First-principles data

Formula & System & Method & Remark & Result \\
\hline
titanium on Al sites in the Al₃Sc(111) / N-terminated WC-type TaN(0001) coincidence interface & one solute per 0.87 nm² of interface, lattice-matched at 1:4 surface cells with a 0° twist, mismatch strain of -1.6% and -1.6% taken up by TaN & GGA-PBEsol & not checked against measurements; an idealized interface, with no sites tried inside the TaN; a lower, rearranged form isn't counted & energy of the solute at its most stable segregation site minus that on a substitutional site in bulk Al₃Sc -1.44 eV \\
Ni substituting for Al at the Σ5 (310)[001] symmetric tilt grain boundary in L12 Al3Sc & substituting for Al 1.9 Å from the boundary plane, one solute atom per 1.06 nm² & r²SCAN & not checked against measurements & impurity segregation energy with respect to a substitutional lattice site in bulk Al₃Sc (negative if bound) -0.34 eV \\